DFT results

Compound  Space group  Functional  Tc (aniso. Eliashberg) [K]
titanium indium oxide Ti2InO  P6_3/mmc  anisotropic Eliashberg theory in PBEsol  17.2
molybdenum rhenium oxide MoRe3O8  P2  anisotropic Eliashberg theory in PBEsol  0.0
hafnium silicide Hf5Si3  I4/mcm  anisotropic Eliashberg theory in PBEsol  2.2
La-Mg compound La3Mg  P4/mmm  anisotropic Eliashberg theory in PBEsol  7.5
La2YMg2  R-3m  anisotropic Eliashberg theory in PBEsol  0.5
nickel beryllium silicide Ni3Be2Si4  Imm2  anisotropic Eliashberg theory in PBEsol  4.1
ordered Hf0.25Ti0.75N  Pm-3m  anisotropic Eliashberg theory in PBEsol  11.2
palladium copper silver hydride Pd4Cu2AgH3  I4mm  anisotropic Eliashberg theory in PBEsol  0.3